DFT (LDA) run on HgPBr (Cm), two-dimensional crystal, 2-layer stack finished: density of states within about 0.2 eV of the Fermi level = 0.160 states/eV per atom
DFT-PBEsol run on NiHfSi2 (Pmn21), (100) facet, t_film = 3.9 Å finished: density of states within about 0.2 eV of the Fermi level = 0.438 states/eV per atom
DFT-PBEsol run on ZnCd (P-6m2), (11-20) facet, t_film = 10.2 Å finished: density of states within about 0.2 eV of the Fermi level = 0.325 states/eV per atom
DFT-PBEsol run on BiMg, thin (11-20)-oriented layer, ~9 Å thick finished: density of states within about 0.2 eV of the Fermi level = 0.354 states/eV per atom
vdW-DF-C09 run on HfSTe (P3m1), sheet, 3 layers finished: density of states within about 0.2 eV of the Fermi level = 0.215 states/eV per atom
DFT-PBEsol run on PtZrSi2 (Pmn21), (100) facet, t_film = 8.1 Å finished: density of states within about 0.2 eV of the Fermi level = 0.367 states/eV per atom
DFT-PBEsol run on indium bismuthide (InBi), thin (100)-oriented layer, ~12 Å thick, outermost Bi replaced by P (remark: doubtful) finished: density of states within about 0.2 eV of the Fermi level = 0.272 states/eV per atom
DFT-PBE run on In2Cu (C2/m) finished: density of states within about 0.2 eV of the Fermi level = 0.355 states/eV per atom, mean Fermi velocity = 10.81 10⁵ m/s
DFT-PBEsol run on L12 Ni3Fe (Pm-3m), (111) surface, 8.1 Å film finished: density of states within about 0.2 eV of the Fermi level = 0.819 states/eV per atom, spin polarisation near the Fermi level = -67.21 %, largest spin moment on one atom = 2.934 μB
DFT-PBE run on Pt3Al (I4/mcm), (101) surface, 8.9 Å film finished: density of states within about 0.2 eV of the Fermi level = 0.868 states/eV per atom
DFT-PBEsol run on δ-TiH2 (Fm-3m), (110) surface, 7.7 Å film finished: density of states within about 0.2 eV of the Fermi level = 0.485 states/eV per atom
LDA (VWN) run on 1T-TaS2 (P-3m1), sheet, 4 layers finished: density of states within about 0.2 eV of the Fermi level = 0.488 states/eV per atom
PW91 run on HfTi2 (P-6m2), (11-20) surface, 11.6 Å film finished: density of states within about 0.2 eV of the Fermi level = 1.431 states/eV per atom
DFT-PBE run on Mn2LaSi2 (I4/mmm), (101) facet, t_film = 11.1 Å finished: density of states within about 0.2 eV of the Fermi level = 0.751 states/eV per atom, spin polarisation near the Fermi level = -10.78 %, largest spin moment on one atom = 2.850 μB
DFT (LDA) run on MoTaSe4 (Cm), two-dimensional crystal, 2-layer stack finished: density of states within about 0.2 eV of the Fermi level = 0.600 states/eV per atom
DFT-r2SCAN run on Ta5As4 (I4/m), (110) facet, t_film = 20.8 Å finished: density of states within about 0.2 eV of the Fermi level = 0.384 states/eV per atom